- (100) face of silicon, 2×1 reconstructed and covered with one hydrogen per dimer atom, after 1.7 hydrogen atoms per square nanometer are swapped for fluorine, recoil ejection of F from the surface, kick along the outward normal to the F atom, which has 1 F-Si bond to the surface and is outermost, 1.18 nm² cell at 0 K: r2SCAN molecular dynamics (remark: not checked against measurements) estimated outward translational energy of the desorbed F atom after a recoil of 6.778 eV 0.17 eV, estimated outward translational energy of the desorbed F atom after a recoil of 8.441 eV 2.11 eV
- fluorinated MgO(111), with 13.1 bridging F per nm², recoil ejection of F from the surface, kick along the outward normal to the F atom, which has 3 F-Mg bonds to the surface and is outermost, 0.91 nm² cell at 0 K: r2SCAN molecular dynamics (remark: not checked against measurements; the fragment may still share charge with the slab where its flight was stopped) estimated outward translational energy of the desorbed F atom after a recoil of 9.176 eV 0.15 eV
- TiN (100) (bare starting surface, added fluorine coverage 1.4 nm⁻²), recoil ejection of F from the surface, kick along the outward normal to the F atom, which has 1 F-Ti bond to the surface and is outermost, 0.71 nm² cell at 0 K: r2SCAN molecular dynamics (remark: not checked against measurements) estimated outward translational energy of the desorbed F atom after a recoil of 8.862 eV 2.67 eV
- rearranged form of amorphous SiO2 with F, recoil ejection of F from the surface, kick along the outward normal to the F atom, which has 1 F-Si bond to the surface and is outermost, 1.45 nm² cell at 0 K: r2SCAN molecular dynamics (remark: not checked against measurements; a learned potential made the glass) estimated outward translational energy of the desorbed F atom after a recoil of 8.741 eV 0.21 eV, estimated outward translational energy of the desorbed F atom after a recoil of 10.21 eV 2.07 eV